Within HSE06 (partly with r2SCAN force constants) + T-matrix and Boltzmann transport, a fluorine interstitial (F_i) in α-aluminium oxide (BTE-RTA, T = 300 K, q = +1, n_def = 1e20 cm⁻³, carrier-phonon scattering not included) (remark: the same calculation in r2SCAN missed its lab check on dopants that give free carriers; the defect's scattering is probably a little low; may not be converged in the phonon mesh) is found to have a phonon frequency (below which 50% of the heat is carried) of 4.5 THz and a phonon mean free path (below which 50% of the heat is carried) of 41 nm.
La on C's site in 4H-SiC (P63mc) (4H polytype, hexagonal (h) C site, charge +3, La relaxed off the site, no free-carrier scattering, 1e20 defects/cm³, 300 K, relaxation-time approximation) was studied in r2SCAN + T-matrix and Boltzmann transport (remark: this method missed its lab check on dopants that give free carriers; the defect's scattering is probably a little low), where its phonon frequency (below which 50% of the heat is carried) equals 2.1 THz and its phonon mean free path (below which 50% of the heat is carried) equals 820 nm.